Formula	Case	Functional	Remark	Result
bare W(110)	band of the rock of CH3 bonded to C (mixed with the C-C stretch of CH3 bonded to C; the lower in wavenumber of 2 such; one mode per cell) at the reacting site after the step EtSH → SEt* + H* (EtSH dissociates at a bond to H), 1.1 nm² cell	DFT (PBEsol)	such values missed their lab check in r2SCAN+rVV10; the product may have lower forms	harmonic vibrational frequency 936 cm⁻¹
•Si≡Si3 defect near the HfO₂/Si(001) interface	0.6 Å into the Si from interface 1, the upper (001) face of Si against HfO2, total charge 0, reaction: Si-H + H2O → Si-OH + H2	hybrid DFT (HSE06)	one path at one site in one model; an end point may not be fully relaxed; not checked against measurements	IS energy vs. isolated neutral passivated site + H₂O(g) 0.07 eV; energy at the top of the reaction barrier, taking the isolated uncharged passivated site plus H₂O in vacuum as zero 1.98 eV; EFS relative to isolated neutral passivated site + H₂O(g) 0.30 eV